DFT results

According to r²SCAN ΔSCF on r²SCAN+rVV10 geometries, a surface Rh atom (bonded to 9 Rh, and to S of the adsorbate; 0.1 Å above the adsorbate-free surface's top heavy atom; one of 2 alike) beside intact adsorbed EtSH on bare Rh(111) (coverage 1.01 per nm²) (remark: its lab check passed, but had no case like this; at best metastable, as a reacted form is lower) has a Rh 3d5/2 core-level binding energy (CLBE, Fermi-level reference, aligned to one measured peak) of 307.10 eV, a Rh 3d5/2 CLS relative to the substrate component of -0.12 eV, a Rh 3d5/2 XPS shift due to initial-state effects, measured from the substrate's own peak of -0.28 eV and a relaxation contribution to the Rh 3d5/2 chemical shift with respect to the substrate peak of 0.16 eV.